DFT results

Ruddlesden-Popper SrLa2Al2O7 (I4/mmm) by HSE06 → calculated band gap 4.38 eV
HgCsBSe3 (#63) by HSEsol → calculated band gap 1.93 eV